| compound | case | method | remark | s-like net spin within the atom's PAW radius [electrons] | n_p↑ − n_p↓ within the atomic PAW sphere [electrons] | d-projected spin population within the atomic PAW sphere [electrons] |
|---|---|---|---|---|---|---|
| low-density amorphous InGaZnO₄ (4.75 g/cm³) | In atom (neighbours O at 2.10, 2.11 and 2.19 Å; nearest metal Ga at 3.35 Å; 2.1 Å from the defect) with the most spin in its sphere at an O vacancy holding one H (charge 0; as H on metal; the missing O was bonded to 2 In and 1 Zn; nearest metals In at 2.1 Å, Zn at 2.2 Å, In at 2.4 Å, Ga at 3.1 Å and Ga at 3.8 Å) | LAK on r2SCAN geometries | a learned potential made the glass; it may ionize in a larger cell; this form is never the stable one in HSE06 | 0.220 | 0.075 | -0.007 |